First-principles data

When gaseous MoO2 (name: molybdenum dioxide) is calculated with PBE0-D3(BJ)//ωB97X-D3(BJ), the AIE is 8.69 eV.